According to PBE+D3(BJ), 1T-PtSe$_{2}$ (P$\bar{3}$m1) (+1% biaxial strain in the (0001) plane) has a relative change in the (0001) interplanar spacing of -1.342 %.
According to GGA-PBEsol, Nb5MoN6 (P-6m2) (+0.8% biaxial strain in the (0001) plane) has a relative change in the (0001) interplanar spacing of -0.312 %.
At the GGA-PBEsol level, rhombohedral NbTaAg$_{2}$O$_{6}$ (R3) (+1.2% biaxial strain in the (0001) plane) shows a relative change in the (0001) interplanar spacing of -1.310 %.
At the GGA-PBEsol level, rhombohedral GeSb$_{2}$Se$_{4}$ (R$\bar{3}$m) (+1.5% biaxial strain in the (0001) plane) shows a relative change in the (0001) interplanar spacing of -2.210 %.
According to GGA-PBE, rhombohedral Bi3AlO6 (R3) (biaxial ε∥ = +3%, (0001) plane) has a relative change in the (0001) interplanar spacing of -3.087 %.
According to GGA-PBEsol, hexagonal Rb$_{3}$Sb (-1.2% biaxial strain in the (0001) plane) has a relative change in the (0001) interplanar spacing of 0.376 %.
According to r2SCAN meta-GGA, 8H-ZnS (P6$_{3}$mc) (+1.2% biaxial strain in the (0001) plane) has a relative change in the (0001) interplanar spacing of -0.648 %.
At the rev-vdW-DF2 level, hexagonal NbFeSe$_{4}$ (P$\bar{6}$m2) (+2.4% biaxial strain in the (0001) plane) shows a relative change in the (0001) interplanar spacing of -1.101 %.
According to GGA-PBE, trigonal Al$_{2}$GaAsSb$_{2}$ (P3m1) (-2.25% biaxial strain in the (0001) plane) has a relative change in the (0001) interplanar spacing of 1.123 %.
At the rev-vdW-DF2 level, trigonal WNbSe$_{2}$Te$_{2}$ (P3m1) (+3% biaxial strain in the (0001) plane) shows a relative change in the (0001) interplanar spacing of -1.415 %.
According to GGA-PBEsol, Mo3InSe3 (P63/m) (-3% biaxial strain in the (0001) plane) has a relative change in the (0001) interplanar spacing of 0.778 %.
According to GGA-PBEsol, GeSi11C2 (R3m) (+1.2% biaxial strain in the (0001) plane) has a relative change in the (0001) interplanar spacing of -0.532 %.
According to PBE+D3(BJ), trigonal ReMo$_{2}$ZrS$_{8}$ (P3m1) (+1.2% biaxial strain in the (0001) plane) has a relative change in the (0001) interplanar spacing of -0.295 %.
At the r2SCAN meta-GGA level, trigonal Ta$_{2}$CN (P3m1) (-3% biaxial strain in the (0001) plane) shows a relative change in the (0001) interplanar spacing of 2.613 %.
At the PBE+D3(BJ) level, rhombohedral Sb$_{2}$Se$_{2}$Te (R$\bar{3}$m) (-1% biaxial strain in the (0001) plane) shows a relative change in the (0001) interplanar spacing of 1.104 %.
At the GGA-PBE level, trigonal Zr$_{2}$HfN$_{3}$ (P$\bar{3}$m1) (+1% biaxial strain in the (0001) plane) shows a relative change in the (0001) interplanar spacing of -0.878 %.